r2SCAN+SOC run on ScIn2S4 [Imma], neutral Cu interstitial, 28-atom cell finished: density of states within about 0.4 eV of the Fermi level = 0.272 states/eV per atom
r2SCAN-L run on cubic Nb6VAl [Pm-3], substitutional Mo impurity at the vanadium site, 1 out of 4 finished: density of states within about 0.4 eV of the Fermi level = 1.024 states/eV per atom
r2SCAN run on trigonal Rh2Pt [P-3m1], substitutional Ir impurity at the Pt site, 1 out of 9 finished: density of states within about 0.4 eV of the Fermi level = 1.462 states/eV per atom
TM run on orthorhombic Pd3Se2 [Cmcm], substitutional S impurity at the Se site (8-fold site), 1 out of 12 finished: density of states within about 0.4 eV of the Fermi level = 0.626 states/eV per atom
PBEsol run on Cu6ZnAl [P-6m2], neutral Zn-on-Cu antisite (site 2 of 2), 24-atom cell finished: density of states within about 0.4 eV of the Fermi level = 0.298 states/eV per atom
r2SCAN run on cubic Sr2FeNiO6 [Fm-3m], neutral O vacancy, simulation box of 40 atoms (remark: doubtful) finished: density of states within about 0.4 eV of the Fermi level = 0.284 states/eV per atom, spin polarisation near the Fermi level = -8.05 %, net spin moment of the cell = 18.09 μB
r2SCAN run on tetragonal MgRuFeP2 [I-4m2] finished: density of states within about 0.4 eV of the Fermi level = 0.505 states/eV per atom
r2SCAN run on monoclinic Sr2CaNi7B2 [C2/m], substitutional Cu impurity at the Ni site (6-fold site), 1 out of 21 finished: density of states within about 0.4 eV of the Fermi level = 0.347 states/eV per atom
r2SCAN-L run on hexagonal YPt2Ge [P63/mmc], substitutional Pd impurity at the Pt site, 1 out of 16 finished: density of states within about 0.4 eV of the Fermi level = 0.403 states/eV per atom
r2SCAN+SOC run on orthorhombic Pd14ZnAs [Amm2], substitutional Cu impurity at the Pd site (site 1 of 7), 1 out of 28 finished: density of states within about 0.4 eV of the Fermi level = 0.999 states/eV per atom
PBEsol run on tetragonal Sr2Zn5Sn3 [P4mm], neutral Sn vacancy (site 2 of 3), simulation box of 30 atoms finished: density of states within about 0.4 eV of the Fermi level = 0.332 states/eV per atom
TM run on tetragonal Ca4SnP [P4/mmm], substitutional Ga impurity at the Sn site, 1 out of 4 finished: density of states within about 0.4 eV of the Fermi level = 0.381 states/eV per atom
optB88-vdW run on trigonal niobium monosulfide [P3m1], substitutional vanadium impurity at the Nb site, 1 out of 18 finished: density of states within about 0.4 eV of the Fermi level = 0.620 states/eV per atom
PBEsol run on tetragonal ordered Hf0.5Ti0.5N [I41/amd], neutral N vacancy, simulation box of 32 atoms finished: density of states within about 0.4 eV of the Fermi level = 0.396 states/eV per atom
OFR2 run on monoclinic Sc2CrC2 [C2/m], substitutional Nb impurity at the Sc site (4-fold site), 1 out of 12 finished: density of states within about 0.4 eV of the Fermi level = 0.583 states/eV per atom
r2SCAN run on tetragonal barium iron tantalate [P4/mmm], substitutional N impurity at the O site (next to 2 Ta), 1 out of 24 (remark: not the ground state) finished: density of states within about 0.4 eV of the Fermi level = 0.071 states/eV per atom, spin polarisation near the Fermi level = 22.65 %, largest spin moment on one atom = 3.966 μB